Computed values

formula & system & functional & remark & Mg 2p3/2 binding energy shift relative to the substrate peak [eV] & initial-state Mg 2p3/2 chemical shift referenced to the substrate signal [eV] & ΔBE_final(Mg 2p3/2) vs. substrate peak [eV] \\
\hline
clean MgO(100) surface & surface Mg atom (bonded to 5 O, and to F of the adsorbate; 0.2 Å above the adsorbate-free surface's top heavy atom) beside reacted HF (split into F (on Mg) and H (on O)), areal coverage of 0.71 per square nanometer & r2SCAN ΔSCF on r2SCAN+rVV10 geometries & its lab check passed, but had no case like this; other products may be lower & 0.61 & 0.23 & 0.38 \\